Calculated properties

crystal & symmetry & case & method & result \\
\hline
PtAs & P-3m1 & interstitial Mg & r2SCAN & binding energy of one added Mg atom 0.95 eV; voltage for one added Mg atom 0.48 V; volume that one added Mg atom takes up 9.4 Å³; change of the cell's net moment with one Mg atom added 0.00 μB \\
AgIn24As7Se48 & P1, no. 1 & - & r2SCAN+rVV10 & largest atomic moment 0.28 μB; magnetisation 0.00 T; lead of parallel spins over the best other order -5 meV per magnetic atom \\